Computed values

Compound  System  Theory  Remark  Result
6-atom tantalum nucleus on the clean TiN(100) surface  best structure from the search, no reaction with the substrate  RPBE  the same calculation in r2SCAN+rVV10 missed its lab check; a larger cell may hold a lower, longer shape  energy gain per atom on clustering of isolated adatoms (positive if clustering is favorable) 2.29 eV; E/atom above the bulk metal 1.77 eV; binding energy per atom relative to free atoms (positive = bound) 5.71 eV; energy required to break up into separate 4- and 2-atom clusters on the surface 2.61 eV; energy required to break up into separate 3- and 3-atom clusters on the surface 4.22 eV
Pd_6 supported on CH3-passivated Si(111), every top-layer Si atom capped by a single CH3  best structure from the search, no reaction with the substrate  rev-vdW-DF2  the same calculation in r2SCAN+rVV10 missed its lab check; may include a change of the surface itself; an atom lies within the surface; includes the cost of raising sunken adatoms to the surface; rests on an intact structure that is metastable against reacting with the surface  energy gain per atom on clustering of isolated adatoms (positive if clustering is favorable) -0.85 eV; energy required to detach a single atom from the cluster onto the bare surface as an isolated adatom -0.53 eV
Mo(110)-supported Ru3 cluster  best structure from the search, no reaction with the substrate  r2SCAN+rVV10  this method missed its lab check  energy gain per atom on clustering of isolated adatoms (positive if clustering is favorable) 0.06 eV; energy required to detach a single atom from the cluster onto the bare surface as an isolated adatom 0.21 eV; E/atom above the bulk metal 0.40 eV; binding energy per atom relative to free atoms (positive = bound) 6.27 eV
W_2 cluster on monolayer WSe2  best structure from the search, no reaction with the substrate  HSE06+D3(BJ)//r2SCAN+rVV10  the same calculation in r2SCAN+rVV10 missed its lab check; rests on an intact structure that is metastable against reacting with the surface  energy gain per atom on clustering of isolated adatoms (positive if clustering is favorable) 1.40 eV; energy required to detach a single atom from the cluster onto the bare surface as an isolated adatom 2.80 eV; binding energy per atom relative to free atoms (positive = bound) 2.79 eV
Bi_4 cluster on the clean distorted cubic TaN(100) surface  best structure from the search, no reaction with the substrate  RPBE  the same calculation in r2SCAN+rVV10 missed its lab check; a soft, vacancy-free slab, unlike the real crystal  energy gain per atom on clustering of isolated adatoms (positive if clustering is favorable) 0.47 eV; energy required to detach a single atom from the cluster onto the bare surface as an isolated adatom 0.56 eV; binding energy per atom relative to free atoms (positive = bound) 2.54 eV; energy required to break up into separate 2- and 2-atom clusters on the surface 0.60 eV
2-atom manganese nucleus on the clean GaN(10-10) surface  best structure from the search, no reaction with the substrate  PBEsol  the same calculation in r2SCAN+rVV10 missed its lab check; a cluster changed between flat and heaped in this method  energy gain per atom on clustering of isolated adatoms (positive if clustering is favorable) 0.28 eV; energy required to detach a single atom from the cluster onto the bare surface as an isolated adatom 0.57 eV; binding energy per atom relative to free atoms (positive = bound) 2.80 eV
2-atom copper cluster supported on bare β-Si3N4(0001)  best structure from the search, no reaction with the substrate  rev-vdW-DF2  the same calculation in r2SCAN+rVV10 missed its lab check; the surface is metastable, as it has a lower form  energy gain per atom on clustering of isolated adatoms (positive if clustering is favorable) 0.18 eV; energy required to detach a single atom from the cluster onto the bare surface as an isolated adatom 0.37 eV; E/atom above the bulk metal 0.30 eV; binding energy per atom relative to free atoms (positive = bound) 3.30 eV
2-atom Ag cluster on a free-standing MoS2 monolayer with 1/16 of the top-layer S atoms removed  best structure from the search, no reaction with the substrate  PBEsol  the same calculation in r2SCAN+rVV10 missed its lab check; each separated part has a vacancy of its own; a much lower form may have been missed; the flat form isn't level  energy gain per atom on clustering of isolated adatoms (positive if clustering is favorable) -0.68 eV; energy required to detach a single atom from the cluster onto the bare surface as an isolated adatom -1.37 eV